Simulation summary

Task: estimate the LC-ωPBE-D3(BJ)/SMD//B3LYP-D4 result for the aqueous cleavage of the Si-O bond of Si(OH)3-OSiH3 (a cluster model of SiO2) by NH2OH (by its O) (3 further explicit waters, etchant at 1 mol/L, associative path) (remark: this method missed its lab check; in ωB97M-V/SMD it lies below a neighboring minimum, so is no barrier from that side).
Answer: ΔG of TS2 vs. separated reactants (H transfer, 25 °C) 86.1 kJ mol⁻¹ and G_rel of the 3rd TS (Si-O bond-breaking step, T = 25 °C, zero at isolated reactants) 86.3 kJ mol⁻¹

Task: estimate the PBE0-D3(BJ)/SMD//B3LYP-D4 result for the Ge-O bond-breaking step for Ge (cluster model GeH2(GeH3)-OH) reacting with H3PO4 in water (3 further explicit waters, etchant at 1 mol/L, associative path) (remark: this method missed its lab check; no saddle was found, so a constrained structure stands in for it).
Answer: ΔG of TS2 vs. separated reactants (Ge–O cleavage, 25 °C) 17.0 kJ mol⁻¹

Q: What does ωB97M-V/SMD//B3LYP-D4 give for neutral Si–N hydrolysis of Si(NHSiH3)3-NH2 (Si3N4 cluster model) in water (3 further explicit waters, in pure water, associative path) (remark: this method missed its lab check; in ωB97M-V/SMD it lies below a neighboring minimum, so is no barrier from that side)?
A: The ΔG of TS2 vs. separated reactants (Si–N cleavage, 25 °C) is 1.7 kJ mol⁻¹.

Q: What does LC-ωPBE-D3(BJ)/SMD//B3LYP-D4 give for Ge–Ge bond rupture on H₂O attack in aqueous medium (germanium represented by the cluster Ge(GeH3)2(OH)–GeH3) (3 further explicit waters, in pure water, direct path with no adduct) (remark: this method missed its lab check; in ωB97M-V/SMD it lies below a neighboring minimum, so is no barrier from that side)?
A: The ΔG of TS2 vs. separated reactants (H transfer, 25 °C) is 131.3 kJ mol⁻¹.

Task: estimate the PBE0-D3(BJ)/SMD//B3LYP-D4 result for H3O⁺-assisted hydrolysis of Ga(OH)2(H2O)–AsH2 (a cluster mimicking GaAs) at the Ga–As bond in water (3 further explicit waters, etchant at 1 mol/L, hydrolysis) (remark: this method missed its lab check; in ωB97M-V/SMD it lies below a neighboring minimum, so is no barrier from that side; includes the metal's uptake of water; the metal may hold too few waters).
Answer: ΔG of TS2 vs. separated reactants (Ga–As cleavage, 25 °C) 10.9 kJ mol⁻¹

Task: estimate the LC-ωPBE-D3(BJ)/SMD//B3LYP-D4 result for acid attack by aqueous H3O⁺ on the silicon nitride model cluster Si(NH2)(OH)2-NH2 with hydrolysis of its Si–N bond (3 further explicit waters, etchant at 1 mol/L, associative path) (remark: this method missed its lab check; in ωB97M-V/SMD it lies below a neighboring minimum, so is no barrier from that side).
Answer: ΔG of TS2 vs. separated reactants (H transfer, 25 °C) -9.0 kJ mol⁻¹ and G(TS3, 2 H transfers) − ΣG(isolated reactants) at 25 °C -8.7 kJ mol⁻¹

Task: estimate the LC-ωPBE-D3(BJ)/SMD//B3LYP-D4 result for the aqueous cleavage of the Si-O bond of Si(CH=CH2)(OH)2-OSiH3 (a cluster model of a low-k film or a silane's monolayer) by water (helped by H3PO4) (3 further explicit waters, etchant at 1 mol/L, associative path) (remark: this method missed its lab check; in ωB97M-V/SMD it lies below a neighboring minimum, so is no barrier from that side).
Answer: ΔG of TS2 vs. separated reactants (H transfer, 25 °C) 78.9 kJ mol⁻¹

Task: estimate the PBE0-D3(BJ)/SMD//B3LYP-D4 result for the aqueous cleavage of the Si-N bond of Si(NHSiH3)2F-NHSiH3 (a cluster model of silicon nitride) by water (helped by NH4⁺) (3 further explicit waters, etchant at 1 mol/L, associative path) (remark: this method missed its lab check; in ωB97M-V/SMD it lies below a neighboring minimum, so is no barrier from that side).
Answer: ΔG of TS2 vs. separated reactants (H transfer, 25 °C) 65.2 kJ mol⁻¹ and G(TS3, 2 H transfers) − ΣG(isolated reactants) at 25 °C 58.4 kJ mol⁻¹

Q: What does ωB97M-V/C-PCM//B3LYP-D4 give for the aqueous-phase reaction of OH⁻ with Si(OH)3-SiH3 (Si cluster model) that breaks the Si-Si bond (no further explicit waters, etchant at 1 mol/L, associative path) (remark: this method missed its lab check; in ωB97M-V/SMD it lies below a neighboring minimum, so is no barrier from that side; with so few waters the separated reactants lie too high, so the etchant seems too reactive)?
A: The Gibbs energy change from the separated reactants to transition state 2 (Si–Si bond scission) at 25 °C is -71.0 kJ mol⁻¹.

Q: What does PBE0-D3(BJ)/SMD//B3LYP-D4 give for the aqueous cleavage of the Si-O bond of Si(CH2SiH3)(OH)2-OSiH3 (a cluster model of a low-k film or a silane's monolayer) by HF (3 further explicit waters, etchant at 1 mol/L, associative path) (remark: this method missed its lab check; in ωB97M-V/SMD it lies below a neighboring minimum, so is no barrier from that side)?
A: The ΔG of TS2 vs. separated reactants (H transfer, 25 °C) is 52.2 kJ mol⁻¹ and the G_rel of the 3rd TS (Si-O bond-breaking step, T = 25 °C, zero at isolated reactants) is 48.5 kJ mol⁻¹.

Task: estimate the DLPNO-CCSD(T)/CBS//B3LYP-D4 plus ωB97M-V/SMD solvation result for aqueous Si–O hydrolysis (cluster: SiF3-OSiH3, model for: SiO2, reagent: H2O, assisting species: H3PO4) (3 further explicit waters, etchant at 1 mol/L, associative path) (remark: this method missed its lab check; in ωB97M-V/SMD it lies below a neighboring minimum, so is no barrier from that side).
Answer: ΔG of TS2 vs. separated reactants (H transfer, 25 °C) 33.2 kJ mol⁻¹ and ΔG(TS3, H transfer) vs. separated reactants at 25 °C 41.4 kJ mol⁻¹

Task: estimate the r2SCAN-D4/SMD//B3LYP-D4 result for HF-induced splitting of GeH2(SiH3)-OH (SiGe model cluster) at its Ge–O bond under aqueous conditions (3 further explicit waters, etchant at 1 mol/L, associative path) (remark: this method missed its lab check; no saddle was found, so a constrained structure stands in for it).
Answer: ΔG of TS2 vs. separated reactants (Ge–O cleavage, 25 °C) 18.4 kJ mol⁻¹

Q: What does PBE0-D3(BJ)/SMD//B3LYP-D4 give for the aqueous reaction of water with the SiGe model cluster GeH(GeH3)(SiH3)-SiH3 that breaks the Ge–Si bond (3 further explicit waters, in pure water, direct path with no adduct) (remark: this method missed its lab check; in ωB97M-V/SMD it lies below a neighboring minimum, so is no barrier from that side)?
A: The G(TS2, 2 H transfers) − G(separated reactants) at 25 °C is 184.4 kJ mol⁻¹.

Q: What does PBE0-D3(BJ)/SMD//B3LYP-D4 give for the aqueous cleavage of the Si-O bond of SiF3-OB(OH)3⁻ (a cluster model of borosilicate glass) by water (3 further explicit waters, in pure water, associative path) (remark: this method missed its lab check; in ωB97M-V/SMD it lies below a neighboring minimum, so is no barrier from that side)?
A: The ΔG of TS2 vs. separated reactants (H transfer, 25 °C) is 12.5 kJ mol⁻¹.

Q: What does PBE0-D3(BJ)/SMD//B3LYP-D4 give for the hydrolysis of the Ge–F bond in [GeF4–F]⁻ by H2O in aqueous solution (3 further explicit waters, in pure water, associative path) (remark: this method missed its lab check; in ωB97M-V/SMD it lies below a neighboring minimum, so is no barrier from that side)?
A: The ΔG of TS2 vs. separated reactants (H transfer, 25 °C) is -18.2 kJ mol⁻¹.

Q: What does ωB97M-V/C-PCM//B3LYP-D4 give for the aqueous cleavage of the Si-N bond of Si(NH2)2(OH)-NHSiH3 (a cluster model of silicon nitride) by water (helped by NH3) (3 further explicit waters, etchant at 1 mol/L, associative path) (remark: this method missed its lab check; in ωB97M-V/SMD it lies below a neighboring minimum, so is no barrier from that side)?
A: The ΔG of TS2 vs. separated reactants (H transfer, 25 °C) is 61.8 kJ mol⁻¹ and the ΔG(isolated reactants → H-transfer TS4) at 25 °C is 46.8 kJ mol⁻¹.

Task: estimate the r2SCAN-D4/SMD//B3LYP-D4 result for the aqueous cleavage of the Si-O bond of Si(OH)2-O in the ring Si(OH)2O(SiH2O) (a cluster model of strained SiO2) by water (3 further explicit waters, in pure water, associative path) (remark: this method missed its lab check; in ωB97M-V/SMD it lies below a neighboring minimum, so is no barrier from that side).
Answer: ΔG of TS2 vs. separated reactants (H transfer, 25 °C) -1.0 kJ mol⁻¹

Q: What does ωB97M-V/SMD//B3LYP-D4 give for acid attack by aqueous H3O⁺ on the silicon nitride model cluster Si(NHSiH3)(OH)2-NHSiH3 with hydrolysis of its Si–N bond (3 further explicit waters, etchant at 1 mol/L, associative path) (remark: this method missed its lab check; in ωB97M-V/SMD it lies below a neighboring minimum, so is no barrier from that side)?
A: The ΔG of TS2 vs. separated reactants (H transfer, 25 °C) is 35.5 kJ mol⁻¹ and the ΔG(TS3, H transfer) vs. separated reactants at 25 °C is 45.2 kJ mol⁻¹.

Q: What does r2SCAN-D4/SMD//B3LYP-D4 give for the aqueous cleavage of the Si-C bond of Si(OH)3-CH2OH (a cluster model of a low-k film, as made or after a plasma) by acid hydrolysis with H3O⁺ (3 further explicit waters, etchant at 1 mol/L, dissociative path) (remark: this method missed its lab check; no saddle was found, so a constrained structure stands in for it; probably too high, as the hydronium must stay beside the bond)?
A: The relative Gibbs energy of TS2 (Si-O formation and H transfer, 25 °C, separated reactants = 0) is 116.6 kJ mol⁻¹.

Q: What does r2SCAN-D4/SMD//B3LYP-D4 give for Si–O bond cleavage in Si(OSiH3)(OH)2-OSiH3 (SiO2 cluster model) by HF2⁻ and NH4⁺ in aqueous solution (3 further explicit waters, etchant at 1 mol/L, its parts already together, associative path) (remark: this method missed its lab check; in ωB97M-V/SMD it lies below a neighboring minimum, so is no barrier from that side)?
A: The ΔG of TS2 vs. separated reactants (H transfer, 25 °C) is 31.4 kJ mol⁻¹ and the G_rel of the 3rd TS (Si-O bond-breaking step, T = 25 °C, zero at isolated reactants) is 31.6 kJ mol⁻¹.

Q: What does PBE0-D3(BJ)/SMD//B3LYP-D4 give for the Si(NH2)3-N(SiH3)2 + H2SO4 reaction in water (Si–N bond breaking, silicon nitride cluster model) (3 further explicit waters, etchant at 1 mol/L, its parts already together, associative path) (remark: this method missed its lab check; in ωB97M-V/SMD it lies below a neighboring minimum, so is no barrier from that side)?
A: The ΔG of TS2 vs. separated reactants (H transfer, 25 °C) is -51.9 kJ mol⁻¹.

Q: What does ωB97M-V/SMD//B3LYP-D4 give for the aqueous Si(NH2)3-N(CH3)2 + F⁻ reaction (Si–N cleavage, SiCN cluster model) (3 further explicit waters, etchant at 1 mol/L, associative path) (remark: this method missed its lab check; in ωB97M-V/SMD it lies below a neighboring minimum, so is no barrier from that side)?
A: The ΔG of TS2 vs. separated reactants (H transfer, 25 °C) is 52.3 kJ mol⁻¹.

Q: What does r2SCAN-D4/SMD//B3LYP-D4 give for the reaction of Si(CH3)(NH2)2–NHSiH3 (model compound for SiCN) with HF and the H3O⁺ ion that cleaves the Si–N linkage in water (3 further explicit waters, etchant at 1 mol/L, its parts already together, associative path) (remark: this method missed its lab check; in ωB97M-V/SMD it lies below a neighboring minimum, so is no barrier from that side)?
A: The G(TS2, 2 H transfers) − G(separated reactants) at 25 °C is -65.8 kJ mol⁻¹ and the ΔG(TS3, H transfer) vs. separated reactants at 25 °C is -61.4 kJ mol⁻¹.

Task: estimate the LC-ωPBE-D3(BJ)/SMD//B3LYP-D4 result for aqueous Ge-H scission on germanium (GeH(GeH3)(OH)-H cluster) with F⁻ as the etching species (3 further explicit waters, etchant at 1 mol/L, associative path) (remark: this method missed its lab check; no saddle was found, so a constrained structure stands in for it).
Answer: ΔG of TS2 vs. separated reactants (Ge–H cleavage, 25 °C) 156.3 kJ mol⁻¹

Task: estimate the ωB97M-V/SMD//B3LYP-D4 result for the aqueous cleavage of the Si-O bond of SiH(OSiH3)2-OSiH3 (a cluster model of hydrogen silsesquioxane) by H3PO4 (3 further explicit waters, etchant at 1 mol/L, associative path) (remark: this method missed its lab check; in ωB97M-V/SMD it lies below a neighboring minimum, so is no barrier from that side).
Answer: G_rel of transition state 2 (H transfer and Si–O bond rupture, 25 °C, zero at the isolated reactants) 67.6 kJ mol⁻¹

Q: What does PBE0-D3(BJ)/SMD//B3LYP-D4 give for the aqueous cleavage of the Si-Si bond of SiH(OSiH3)2-SiH3 (a cluster model of silicon's native oxide) by F⁻ (3 further explicit waters, etchant at 1 mol/L, associative path) (remark: this method missed its lab check; no saddle was found, so a constrained structure stands in for it)?
A: The Gibbs energy change from the separated reactants to transition state 2 (Si–Si bond scission) at 25 °C is 59.7 kJ mol⁻¹.

Task: estimate the ωB97M-V/C-PCM//B3LYP-D4 result for Si–N bond cleavage in SiH2(NH2)-NHSiH3 (H-rich nitride or polysilazane model cluster) via acidic hydrolysis with aqueous H3O⁺ (3 further explicit waters, etchant at 1 mol/L, associative path) (remark: this method missed its lab check; in ωB97M-V/SMD it lies below a neighboring minimum, so is no barrier from that side).
Answer: ΔG of TS2 vs. separated reactants (H transfer, 25 °C) -12.8 kJ mol⁻¹

Task: estimate the PBE0-D3(BJ)/SMD//B3LYP-D4 result for the aqueous cleavage of the Si-N bond of SiH-NH at a corner of the cage Si4(NH)6, whose other corners bear H (a cluster model of silicon nitride) by HF (3 further explicit waters, etchant at 1 mol/L, associative path) (remark: this method missed its lab check; in ωB97M-V/SMD it lies below a neighboring minimum, so is no barrier from that side).
Answer: ΔG of TS2 vs. separated reactants (Si–N cleavage, 25 °C) -50.7 kJ mol⁻¹

Q: What does LC-ωPBE-D3(BJ)/SMD//B3LYP-D4 give for the aqueous cleavage of the B-O bond of B(OH)2-OSi(OH)3 (a cluster model of borosilicate glass) by water (helped by NH4⁺) (3 further explicit waters, etchant at 1 mol/L, associative path) (remark: this method missed its lab check; in ωB97M-V/SMD it lies below a neighboring minimum, so is no barrier from that side)?
A: The ΔG of TS2 vs. separated reactants (H transfer, 25 °C) is 44.5 kJ mol⁻¹.

Task: estimate the PBE0-D3(BJ)/SMD//B3LYP-D4 result for the Ga(OH)2(H2O)-PH2 + Br2 reaction in water (Ga–P bond oxidation, cluster model of GaP) (3 further explicit waters, etchant at 1 mol/L, multistep oxidation) (remark: this method missed its lab check; no saddle was found, so a constrained structure stands in for it; includes the metal's uptake of water; the metal may hold too few waters).
Answer: Gibbs free energy of TS2 (P–Br bond formation) relative to the separated reactants at 25 °C -148.1 kJ mol⁻¹

Task: estimate the ωB97M-V/C-PCM//B3LYP-D4 result for the SiH(GeH3)F-H + HO2⁻ reaction (Si-H oxidation in water, cluster model of SiGe) (3 further explicit waters, etchant at 1 mol/L, multistep oxidation) (remark: this method missed its lab check; probably too high, as this functional overestimates saddles with a long O-O bond).
Answer: TS2 free energy relative to the sum of the isolated reactants (H-O forms as Si-H and O-O break with H transfer, T = 25 °C) 31.8 kJ mol⁻¹

Task: estimate the PBE0-D3(BJ)/SMD//B3LYP-D4 result for OH⁻-mediated Ge–Si bond scission in the SiGe model cluster Ge(GeH3)(SiH3)(OH)-SiH3 in water (3 further explicit waters, etchant at 1 mol/L, associative path) (remark: this method missed its lab check; no saddle was found, so a constrained structure stands in for it).
Answer: ΔG of TS2 vs. separated reactants (Ge–Si cleavage, 25 °C) 84.3 kJ mol⁻¹